DFT results

Formula & Case & Theory & Al Hirshfeld charge [e] & Hirshfeld N$_{α}$ − N$_{β}$ for the Al atom \\
\hline
gaseous AlMe2(OCH2CF3)⁺ & doublet, rearranged, cation of: dimethyl(2,2,2-trifluoroethoxo)aluminium & ωB97X-D3(BJ) & 0.64 & 0.12 \\